{"formula": "Sr2YScAg2Se6", "sg": "Cm", "xc": "HISS+SOC", "computed smallest direct gap [eV]": 1.720}
{"formula": "LaCaNaF6", "sg": "P3", "case": "-1% equibiaxial strain in (0001)", "xc": "AM05", "computed smallest direct gap [eV]": 6.753}
{"formula": "Rb4Li2BiSb", "sg": "Amm2", "xc": "TPSS", "computed smallest direct gap [eV]": 0.854}
{"formula": "In2Bi2S5O", "sg": "P1", "case": "-2.25% equibiaxial strain in (010)", "xc": "AM05", "computed smallest direct gap [eV]": 1.586}
{"formula": "Zr2Lu2S7", "sg": "Fd-3m", "xc": "DFT-LDA", "remark": "doubtful: the gap is so narrow that the bands may be crossed or inverted", "computed smallest direct gap [eV]": 0.104}
{"formula": "Y2H2ClI3", "sg": "P3m1", "xc": "DD-PBE0", "computed smallest direct gap [eV]": 4.652}
{"formula": "NbGaMg4O8", "sg": "F-43m", "xc": "HSE06 hybrid DFT", "computed smallest direct gap [eV]": 5.124}
{"formula": "strontium tellurate (SrTeO4)", "sg": "R-3m", "xc": "B1WC", "computed smallest direct gap [eV]": 2.541}
{"formula": "YAgSSe", "sg": "Cmm2", "case": "+0.75% uniaxial strain along [010]", "xc": "HSE06 hybrid DFT", "computed smallest direct gap [eV]": 1.855}
{"formula": "CsClF6", "sg": "R-3", "case": "+0.8% equibiaxial strain in (0001)", "xc": "HSE06 hybrid DFT", "computed smallest direct gap [eV]": 4.596}
{"formula": "ScLaLi2Te4", "sg": "P2/m", "case": "in the unit cell of Li2LaYTe4", "xc": "mTASK", "computed smallest direct gap [eV]": 2.109}
{"formula": "InTl2CsCl6", "sg": "R3", "case": "in the unit cell of CsK2InCl6", "xc": "HSE06 hybrid DFT", "computed smallest direct gap [eV]": 4.674}
{"formula": "CaC4O4", "sg": "I41/amd", "xc": "HSE06 hybrid DFT", "computed smallest direct gap [eV]": 5.512}
{"formula": "MgCdSSe", "sg": "P3m1", "case": "at 1 GPa", "xc": "HSE06 hybrid DFT", "computed smallest direct gap [eV]": 2.264}
{"formula": "Hg4Zn2Se3S3", "sg": "P1", "xc": "r2SCAN meta-GGA", "computed smallest direct gap [eV]": 0.331}
{"formula": "Sr2LiPO", "sg": "P4/mmm", "case": "in the unit cell of LiSr2AsO", "xc": "WC", "remark": "doubtful: the gap is so narrow that the bands may be crossed or inverted", "computed smallest direct gap [eV]": 0.104}
{"formula": "Mg3ZnO4", "sg": "R-3m", "xc": "sX-LDA", "computed smallest direct gap [eV]": 5.193}
{"formula": "AlYLi2SeS3", "sg": "Pm", "case": "in the unit cell of Li2YScSeS3", "xc": "evGW0@r2SCAN", "computed smallest direct gap [eV]": 3.121}
{"formula": "ZnRbAs", "sg": "P63/mmc", "xc": "HSE06 hybrid DFT", "computed smallest direct gap [eV]": 0.969}
{"formula": "Ba4SSe3", "sg": "Cmmm", "case": "+1.2% equibiaxial strain in (100)", "xc": "r2SCAN-L", "computed smallest direct gap [eV]": 2.268}
{"formula": "GaIn2P3", "sg": "P3m1", "xc": "GW (G0W0@PBE)", "computed smallest direct gap [eV]": 1.101}
{"formula": "LaH2I", "sg": "R-3m", "xc": "rVV10", "computed smallest direct gap [eV]": 2.628}
{"formula": "AlGaCaS4", "sg": "P4/nbm", "xc": "CAM-B3LYP", "computed smallest direct gap [eV]": 6.709, "shear modulus (Hill average) [GPa]": 23.20, "Young's modulus (Hill average) [GPa]": 58.49, "elastic constant C11 [GPa]": 54.91, "elastic constant C12 [GPa]": 32.94, "elastic constant C13 [GPa]": 17.18}
{"formula": "SrGeF6", "sg": "Fm-3m", "xc": "HISS", "computed smallest direct gap [eV]": 9.985}